With r2SCAN+rVV10, we obtain for the coincidence interface of C54 TiSi2(001) with Ru(0001) (matched at 1:3 surface cells, rotated by 29.9°, Ru strained by 2% and 1.4%, with a the shortest axis and c the longest) (remark: not checked against measurements; an idealized interface) a W_sep, cleavage plane in TiSi2 behind its interfacial layer of 3.94 J m⁻².